Computed values

| formula | space group | system | theory | remark | result |
|---|---|---|---|---|---|
| Hg3S2Se | P-3m1 | - | PBEsol | doubtful | density of states at the Fermi level 0.450 states/eV per atom |
| GaIn3N4 | Cm | (100) biaxial strain, ε = +2.4% | PBEsol | doubtful: the gap is so narrow that the bands may be crossed or inverted | calculated E_gap 0.02 eV |
| ScAlO3 | C2/m | -1.5% biaxial strain in the (001) plane | PBE | - | calculated smallest direct gap 4.061 eV |
| PbCdTe2 | C2/m | - | PBE | - | lattice constant a 14.81 angstrom; cell length b 4.485 angstrom; c 7.736 angstrom; density ρ 7.533 g/cm³; average nearest-neighbour interatomic distance 3.121 angstrom; lattice parameter β (conventional cell) 99.48 ° |
| Li2ZnSnS4 | I-4 | - | SevenNet-0 (machine-learned potential) | - | bulk elastic modulus 36 GPa |
| HfAl2SrO6 | P4/mmm | pressure: 1.5 GPa | PBE | - | volume per atom 10.2 A^3/atom |
| VWSe4 | P-6m2 | - | vdW-DF-cx | - | density of states N(E) averaged over approximately EF ± 0.2 eV 0.247 states/eV per atom; spin polarization P close to the Fermi level -34.42 %; max. atomic spin moment ms 0.956 μ_B |
| Bi2RuFeO6 | P4/mmm | - | PBE | - | magnetization M 0.55 μB/atom |
| Ta2CaLi2O7 | I4/mmm | - | SevenNet-0 (machine-learned potential) | - | formation energy from the elements -2.82 eV per atom |
| V2Fe3O8 | Cmce | - | PBE+U | - | volume per atom 12.0 A^3/atom |
| ZrTaAl4 | Imma | - | MACE-MPA-0 (machine-learned potential) | - | bulk elastic modulus 133 GPa |
| NbPb2ScO6 | Amm2 | (001) in-plane biaxial strain of +2%, no out-of-plane cell relaxation | PBEsol | - | E(ε) − E(0) 8.976 meV/atom; average in-plane stress (tensile positive) 5.403 GPa |
| Ni2Co2Fe3Mn | Fmmm | - | PBE | - | formation energy from the elements 0.00 eV per atom |
| HfSn3S7Se | P3m1 | - | LDA | - | me* 0.46 m0 |
| MgSnSSe | Pmm2 | using the PbMgSSe cell parameters | revPBE | doubtful | mh* (harmonic average over directions) 0.553 m0 |
| CdZnO2 | P3m1 | +2.25% biaxial strain in the (0001) plane, other dimensions held | PET-OMat-S (machine-learned potential) | without LO-TO splitting | highest Γ-point phonon frequency 479 1/cm |
| BaPI | Cc | (010) biaxial strain, ε = +0.8% | PBE | - | E(ε) − E(0) 0.609 meV/atom; average in-plane stress (tensile positive) 0.330 GPa |
| ZnMgSe2 | P3m1 | - | LDA | - | me* 0.12 m0 |
| YCaNa3Se4 | P-43m | - | HSE06@PBE | - | calculated E_gap 3.44 eV |
| Ti3WO8 | C2/m | - | PBEsol | - | density of states N(E) averaged over approximately EF ± 0.4 eV 0.516 states/eV per atom |
| InAl2N3 | P3m1 | -3% biaxial strain in the (0001) plane | PBEsol | - | lowest optical phonon frequency at Γ (imaginary shown as negative) 100.0 1/cm |
| GaIn3Sb4 | P3m1 | (0001) biaxial strain, ε = +4.5% | RPBE+D3 | doubtful | density of states N(E) averaged over approximately EF ± 0.2 eV 0.057 states/eV per atom |
| In3P2As | P3m1 | - | PBE | - | lowest optical phonon frequency at Γ (imaginary shown as negative) 37.67 1/cm |
| Ge4Sn | I-4m2 | - | GFN1-xTB (tight binding) | - | volume per atom 25.8 A^3/atom |